compound & case & method & remark & result \\
\hline
crystalline Ti3Zn on amorphous ZrO2 with 2 O/nm² between them & - & r2SCAN & a learned potential made the glass & electrode work function (WF) after interface cleavage 3.904 eV; work of separation with slabs frozen at the interface geometry 4.484 J/m^2 \\
LiTaO$_{3}$(11$\bar{2}$0) [R3c] with a Zr$_{2}$Ni(101) [I4/mcm] overlayer & - & r²SCAN+rVV10 & this method failed a lab check: work of separation & ideal work of separation (W$_{sep}$) 2.28 J/m^2 \\
largely disordered Sr3Ir on amorphous Al2O3 with 2 O/nm² between them & - & r²SCAN with HSE06 band edges & a learned potential made the glass; doubtful & φ$_{Bp}$ 5.559 eV \\
PdSn/ZnO(0001) contact & - & r2SCAN & - & interfacial energy σ 1.44 J/m^2 \\
InP/In0.25Ga0.75As on InP(001) & - & HSE06 + spin-orbit coupling & - & conduction band offset ΔE$_{c}$ (positive if lower in InP) -0.247 eV; valence band offset ΔE$_{v}$ (positive if lower in In$_{0.25}$Ga$_{0.75}$As) -0.528 eV; calculated bandgap of InP 1.384 eV; calculated bandgap of In$_{0.25}$Ga$_{0.75}$As 0.609 eV \\
Al in place of Si at the interface of ZrSi2(010) on Si(001) & 1.69×10¹⁴ per cm² & HSE06 & the contact is strongly strained; an idealized interface; the same calculation in r2SCAN failed its lab check & solute segregation energy ΔE$_{seg}$ referenced to a bulk-like site in Si -1.42 eV; segregation energy from bulk ZrSi$_{2}$ 0.04 eV; site energy inside ZrSi$_{2}$ with respect to that inside Si -1.46 eV \\
Sb(0001) [R$\bar{3}$m]/PbS(111) [Fm$\bar{3}$m] interface & - & r²SCAN+rVV10 with HSE06 band edges & this method failed a lab check: a barrier's change between two metals on one substrate & φ$_{Bp}$ 0.33 eV \\
BaTiF$_{6}$(10$\bar{1}$0) [R$\bar{3}$m] with a Ba$_{2}$ZnBi$_{2}$(010) [Ibam] overlayer & - & r²SCAN+rVV10 & - & ideal work of separation (W$_{sep}$) 0.41 J/m^2; minimum atom–atom distance between film and substrate 2.59 Å; dipole-induced potential shift at the interface -1.39 eV \\
TiAl(101) on top of RuO$_{2}$(110) (rutile structure) & - & r²SCAN+rVV10 & this method failed its lab check & separation work 4.38 J/m^2; work of adhesion W$_{ad}$ (at most 2γ_metal) 4.09 J/m^2; Young–Dupré contact angle 0 ° \\
monolayer MoSi$_{2}$N$_{4}$ in contact with Bi(0001) & - & r²SCAN+rVV10 & - & unrelaxed interfacial cleavage energy 0.249 J/m^2; monolayer–substrate separation 3.549 Å; contact work function 3.913 eV; sheet-induced vacuum level shift -0.218 eV \\
SiS$_{2}$(010) [Ibam] with a PbS(100) [Fm$\bar{3}$m] overlayer & - & r²SCAN+rVV10 with HSE06 band edges & - & valence band offset ΔE$_{v}$ (positive if lower in SiS$_{2}$) 2.61 eV \\
ScPt$_{3}$/GaN(000$\bar{1}$) contact & - & r2SCAN & - & interfacial energy σ 1.41 J/m^2 \\
Rh(111) on SnO(001) (litharge structure) & - & r²SCAN+rVV10 & - & equilibrium interfacial distance d$_{0}$ 2.21 Å \\
Bi in place of Si at the interface of C54-TiSi2(311) on Si(111) & 1.3×10¹⁴ per cm² & HSE06 & an idealized interface; the same calculation in r2SCAN failed its lab check & electron barrier change due to interface doping, Φ$_{Bn}$(doped) − Φ$_{Bn}$(clean) -0.12 eV \\
Pd5In3 on AlGaAs2(001) & - & r²SCAN with HSE06 band edges & this method failed its lab check & φ$_{Bn}$ 0.97 eV; φ$_{Bp}$ 0.77 eV \\
Si$_{0.6875}$Ge$_{0.21875}$Sn$_{0.09375}$/Ge heterojunction, pseudomorphic on Si(001) & - & HSE06 + spin-orbit coupling & - & conduction band offset ΔE$_{c}$ (positive if lower in Si$_{0.6875}$Ge$_{0.21875}$Sn$_{0.09375}$) 0.348 eV; valence band offset ΔE$_{v}$ (positive if lower in Ge) -0.481 eV; calculated bandgap of Si$_{0.6875}$Ge$_{0.21875}$Sn$_{0.09375}$ 0.589 eV; calculated bandgap of Ge 0.455 eV \\
In0.3125Al0.6875As/In0.5625Ga0.4375As0.8125P0.1875 on InP(001) & - & HSE06 + spin-orbit coupling & - & conduction band offset ΔE$_{c}$ (positive if lower in In$_{0.3125}$Al$_{0.6875}$As) -0.715 eV; valence band offset ΔE$_{v}$ (positive if lower in In$_{0.5625}$Ga$_{0.4375}$As$_{0.8125}$P$_{0.1875}$) -0.228 eV; calculated bandgap of In$_{0.3125}$Al$_{0.6875}$As 1.709 eV; calculated bandgap of In$_{0.5625}$Ga$_{0.4375}$As$_{0.8125}$P$_{0.1875}$ 0.766 eV \\
Fdd2 Ba3P4(110) on F-43m ZnS(100) & - & r²SCAN+rVV10 & - & ideal work of separation (W$_{sep}$) 0.86 J/m^2; minimum atom–atom distance between film and substrate 2.25 Å; dipole-induced potential shift at the interface -1.65 eV \\
TiN(100) [Fm$\bar{3}$m] with a HfO$_{2}$(110) [Fm$\bar{3}$m] (distorted by relaxation) overlayer & - & r²SCAN+rVV10 & an idealized interface; this method failed its lab check & inverse interface capacitance 1/C$_{i}$ (ions frozen) 2.2 m²/F; excess equivalent oxide thickness Δt$_{eq}$ at fixed ionic positions 0.8 Å \\
hexagonal PtSb(10-10)/rhombohedral LiCoO2(10-14) stack & - & r²SCAN+rVV10 & this method failed a lab check: work of separation & ideal work of separation (W$_{sep}$) 0.72 J/m^2 \\
FeB/ZnO(0001) contact & - & r²SCAN with HSE06 band edges & this method failed its lab check & φ$_{Bn}$ 0.27 eV; φ$_{Bp}$ 2.23 eV \\
CuAu(101) on top of SnO$_{2}$(110) (rutile structure) & - & r²SCAN+rVV10 & - & equilibrium interfacial distance d$_{0}$ 1.77 Å \\
Cmcm Fe3Al2Si4(010) on P21/m Ta2Se3(10-1) & - & r²SCAN+rVV10 & - & ideal work of separation (W$_{sep}$) 1.27 J/m^2; minimum atom–atom distance between film and substrate 2.42 Å; work function of Fe$_{3}$Al$_{2}$Si$_{4}$ minus that of Ta$_{2}$Se$_{3}$ -0.85 eV \\
CoZn$_{13}$/Ge(111) contact & - & r2SCAN & - & interfacial energy σ 0.74 J/m^2 \\
P4mm PbTiO3(210) on Fm-3m MgO(100) & - & r²SCAN+rVV10 with HSE06 band edges & - & valence band offset ΔE$_{v}$ (positive if lower in MgO) 1.31 eV; conduction band offset ΔE$_{c}$ (positive if lower in MgO) -2.53 eV \\
ThRh$_{3}$(100) [Pm$\bar{3}$m] with a TiSb$_{2}$(110) [I4/mcm] overlayer & - & r²SCAN+rVV10 & - & ideal work of separation (W$_{sep}$) 3.92 J/m^2; minimum atom–atom distance between film and substrate 2.39 Å; work function of TiSb$_{2}$ minus that of ThRh$_{3}$ -0.13 eV \\
Co(0001) on top of BN(110) (zinc blende structure) & - & r²SCAN+rVV10 & - & equilibrium interfacial distance d$_{0}$ 1.81 Å \\
Au$_{2}$O$_{3}$(010) [Fdd2] with a CdSe(110) [F$\bar{4}$3m] overlayer & - & r²SCAN+rVV10 & - & ideal work of separation (W$_{sep}$) 1.55 J/m^2; minimum atom–atom distance between film and substrate 2.18 Å; dipole-induced potential shift at the interface -0.82 eV \\
Bi$_{3}$Se$_{4}$(0001) [R$\bar{3}$m]/MoS$_{2}$(0001) [R3m] interface & - & r²SCAN+rVV10 with HSE06 band edges & this method failed a lab check: a barrier's change between two metals on one substrate & φ$_{Bn}$ 0.38 eV; φ$_{Bp}$ 1.03 eV \\
Ti$_{3}$Cu$_{4}$/Ga$_{2}$AsP(001) contact & - & r²SCAN with HSE06 band edges & this method failed its lab check & φ$_{Bn}$ 0.83 eV; φ$_{Bp}$ 0.98 eV \\
Rh(001) on top of SrHfO$_{3}$(001) (orthorhombic perovskite structure) & - & r²SCAN+rVV10 & - & equilibrium interfacial distance d$_{0}$ 1.55 Å \\
Sc substituting for Ni at the NiSi(100)/Si(111) interface & impurity sheet density 1.3×10¹⁴ cm⁻² & r2SCAN & another sort of site lies lower; the contact is strongly strained; an idealized interface; this method failed its lab check & segregation energy from bulk NiSi -1.26 eV \\